Simulation summary

formula  system  functional  remark  ⁶⁹Ga isotropic hyperfine coupling [MHz]  anisotropic part (A∥ − a_iso)/2 of the ⁶⁹Ga hyperfine interaction [MHz]
monoclinic Ga2O3  substitutional lithium impurity at the gallium site neighboring a vacancy on the oxygen sublattice, charge -1, spin 1/2, on the O site with 3 Ga at a mean 1.91 Å and the Ga site with 6 O at a mean 2.00 Å, about C1 symmetry, nucleus: Ga with 3 O at 1.85 to 1.90 Å, with the most spin  r2SCAN on HSE06 geometries  this charge is never the stable one; the isotropic part lacks core polarization; in a test radical the isotropic part was over 25% off the all-electron value  3021  84.2